Within r²SCAN, intrinsic part, bands filled at 300 K, TiTa10Nb3C7 [P3, #143] is found to have a spin Hall conductivity in r2SCAN with the spin along its own flow of 226 ħ/e S/cm and a spin Hall conductivity in r2SCAN of -1282 ħ/e S/cm.
A (103)-oriented surface of Na7SrMgPd [P4mm, #99] was studied in DFT-r2SCAN, where its surface energy equals 0.3 J/m².
Within DFT-r2SCAN, In2SnTe3 [Immm, #71] is found to have a volume of 31 Å³ per atom.
Within DFT-PBEsol, Na2Au2Zn [I4/mmm] (wavelength: 633, thickness: 10) is found to have a mean absorption of a small sphere in water from 400 to 700 nm of 12.1 μm² per μm³, a mean absorption of a small sphere in water from 700 to 1350 nm of 30.2 μm² per μm³ and a mean ε2 of the transitions between bands from 800 to 2500 nm of 0.1.
Within r²SCAN, quasi-harmonic to first order, CaMg2 [Fd-3m, #227] is found to have a mean linear thermal expansion at 300 K by r2SCAN of 19.6 10⁻⁶/K, a mean Grüneisen parameter at 300 K by r2SCAN of 1.29 and a thermal pressure coefficient at 300 K by r2SCAN of 1.82 MPa/K.
Within DFT-r2SCAN, Rb3Ag [P21/m, #11] is found to have a volume of 66 Å³ per atom.
Within DFT-r2SCAN, CuGa2AsS2 [I-4m2, #119] is found to have a bulk modulus of 80 GPa.
Li2MgSnTe4 [I-4, #82] was studied in r²SCAN+rVV10 with the gap of HSE06, with independent particles, where its film's extinction coefficient k at 248 nm equals 1.64 and its film's refractive index n at 248 nm equals 2.91.
calcium-ferrite-type CaGa2O4 [Pnma] (no spin) was studied in DFT-r2SCAN, where its density equals 5.61 g/cm³ and its cohesive energy equals 5.16 eV/atom.
A (20-21)-oriented surface of Pt2B [P63/mmc, #194] was studied in DFT-r2SCAN, where its work function equals 5.3 eV.
Within strained cells' stresses (r²SCAN+rVV10), Hg2CdZnS4 [I-42m, #121] (temperature: 600, bands: hse06, carriers: holes, doping: 19) is found to have a longitudinal modulus, as AMSET was given it of 90 GPa.
Within r²SCAN's bands fitted to HSE06's (with spin-orbit coupling), RhPTe [P213, #198] (temperature: 600, bands: hse06, carriers: electrons, doping: 21) is found to have a band gap of the bands used, in HSE06 with spin-orbit coupling of 1.16 eV.
Within DFT-r2SCAN, Rb2Tl2PbO6 [C2/m, #12] is found to have a density of 7.39 g/cm³, an energy above competing phases of -8 meV/atom and a cohesive energy of 3.42 eV/atom.
The (210) surface of MgBeSi [F-43m] was studied in DFT-r2SCAN, where its surface energy equals 1.1 J/m².
(S6)(As4O6) [R-3m] was studied in the Bethe-Salpeter equation (on r²SCAN's bands), where its binding energy of the lowest singlet exciton by the Bethe-Salpeter equation equals 1.281 eV, its separation of the lowest singlet from the first that isn't dark equals 700 meV and its height of the lowest singlet exciton above the lowest triplet equals 342.9 meV.
Within DFT-r2SCAN, C15 MgZn2 [Fd-3m, #227] is found to have a net moment of 0.0 μB per atom.
Within DFT-r2SCAN, LiCu2O3 [Cc, #9] is found to have a volume of 9 Å³ per atom.
2H-TaS2 was studied in r²SCAN+rVV10, where its density equals 6.96 g/cm³, its energy above competing phases equals -12 meV/atom and its states at Fermi level equals 0.56 per eV per atom. Experiment gives it a density of 6.86 g/cm³ (hexagonal).
Within DFT-r2SCAN, ScBi [P63/mmc, #194] is found to have a phonon-limited resistivity at 300 K along the best direction in r2SCAN of 21.76 μΩ cm, a ratio of the highest to the lowest resistivity by direction in r2SCAN of 1.39, a phonon-limited resistivity at 77 K by Ziman's formula of 3.55 μΩ cm, a rise of the phonon-limited resistivity with temperature at 300 K in r2SCAN of 0.364 % per K, a Drude lifetime of the electrons at 300 K in r2SCAN of 42.2 fs and a plasma energy in r2SCAN of 2.20 eV.
Cs3Bi [Fm-3m, #225] was studied in DFT-HSE06, where its calculated least direct gap equals 1.40 eV.
A (11-20)-oriented surface of PdPb [P63/mmc, #194] was studied in DFT-r2SCAN, where its surface energy equals 0.8 J/m².
Within Meep, on r²SCAN, Re3ON [P63mc, #186] is found to have a wire-grid extinction ratio at 365 nm of 46.3 dB and a wire-grid transmittance at 365 nm of 60 %.
B2 NiBe (start: PBEsol) was studied in G0W0@PBEsol, where its lifetime of electrons at 2 eV by G0W0 from PBEsol equals 5.9 fs, its inelastic mean free path of electrons at 2 eV by G0W0 from PBEsol equals 6.6 nm, its lifetime of holes at 2 eV by G0W0 from PBEsol equals 5.8 fs, its inelastic mean free path of holes at 2 eV by G0W0 from PBEsol equals 1.2 nm and its inelastic mean free path of electrons at 5 eV by G0W0 from PBEsol equals 1.4 nm.
Within r²SCAN+rVV10, ZrN [R-3m, #166] is found to have a net moment of 0.0 μB per atom.
Cs2NaPd3IrTe6 [R-3m, #166] (temperature: 300, bands: hse06, carriers: holes, doping: 19) was studied in r²SCAN's bands fitted to HSE06's (with spin-orbit coupling), where its band gap of the bands used, in HSE06 with spin-orbit coupling equals 1.04 eV.
CaPo [Fm-3m, #225] (carriers: electrons) was studied in a thermal average over PBEsol's bands (fitted to HSE06's, with spin-orbit coupling), where its electrons' conductivity mass on HSE06's bands equals 0.343 mₑ.
In3AsP2 [Imm2, #44] (wavelength: 670, thickness: 2000, diameter: 20, bias: 3, gap: HSE06, bands: semilocal, hole mobility: 500) was studied in a device simulation on DFT inputs (remark: with an input set by hand), where its mobility of holes in the photodiode equals 500.0 cm²/(V s).
Cs4Cu2Cd5S8 [Pnc2, #30] was studied in DFT-HSE06, where its calculated least direct gap equals 2.92 eV.
Within r²SCAN+rVV10, Rb2HTeI [R3m, #160] is found to have a net moment of 0.0 μB per atom.
Within DFT-HSE06, PdPt2Se3 [P42/mbc, #135] is found to have a volume of 20 Å³ per atom.
Within r²SCAN+U+rVV10, the (11-1) surface of MnZrF6·5H2O [C2] is found to have a surface energy of 0.3 J/m².
Within revTPSS, Ce2NbCo2 [Immm, #71] is found to have a net moment of 0.0 μB per atom.